Crystal & Symmetry & Case & Theory & Result \\
\hline
Ga$_{3}$Ni$_{4}$In & R$\bar{3}$m & +3% axial strain in the [11$\bar{2}$0] direction & DFT-r2SCAN & c 20.78 Å; ρ$_{calc}$ 8.974 g/cm³; average nearest-neighbor distance 2.458 Å; d$_{min}$(Ga–first shell) 2.381 Å; longest Ga bond length in the first coordination shell 2.579 Å; mean transverse normal strain -1.185 % \\
Cd$_{7}$S$_{5}$SeTe & R3m & under 3 GPa & DFT-PBEsol & average DOS within approximately ±0.4 eV of the Fermi level 0.132 states/eV per atom \\
NiPd$_{2}$RuSi$_{4}$ & Pm & -1% axial strain in the [010] direction & r2SCAN+rVV10 & calculated band-gap energy 0.00 eV \\
BeFeSi & I4mm & - & DFT-HSE06 & calculated band-gap energy 1.45 eV \\